Task: estimate the r²SCAN result for Si on C's site near the interface of nitrided SiO2 on the polar faces of 4H-SiC (6.4 Å into the 4H-SiC from interface 1, the Si face, (0001), of 4H-SiC against nitrided SiO2, at a site bonded to 4 Si) (remark: one site in one model; the same calculation in HSE06 missed its lab check).
Answer: effective U for charge state +2 0.26 eV and effective U for charge state +1 0.43 eV

Task: estimate the r²SCAN result for V_Ga near the Al₂O₃/In₀.₅Ga₀.₅As(001) interface with As termination (interface 1 (Al₂O₃ on the upper As-terminated (001) face of In₀.₅Ga₀.₅As), 5.4 Å into In₀.₅Ga₀.₅As, bonded to 4 As) (remark: one site in one model; the defect moves or rebonds away from this site; not converged with the cell's size; the same calculation in HSE06 missed its lab check).
Answer: effective U for charge state +1 1.07 eV, effective U for charge state 0 -0.38 eV and effective U for charge state -1 0.08 eV